Simulation summary

| Crystal | Symmetry | Case | Theory | Remark | Result |
|---|---|---|---|---|---|
| NpOS | P4/nmm | - | PBEsol+SOC | doubtful | average DOS within approximately ±0.2 eV of the Fermi level 1.571 states/eV per atom |
| Fe3PtNi4 | R-3m | neutral Fe vacancy, 32-atom cell | r²SCAN | - | average displacement of first-nearest-neighbor atoms away from the defect site -0.044 Å; maximum atomic displacement in the host lattice 0.119 Å |
| intermetallic RuRh8 (100) | No. 139 | 8.0 Å thick film | r²SCAN | - | surface energy per unit area 2.62 J m-2 |
| RaO | P63/mmc | (11-20) surface, 7.8 Å film | r2SCAN+SOC | doubtful: it includes the strain energy of another functional's geometry | surface energy per unit area 0.44 J m-2 |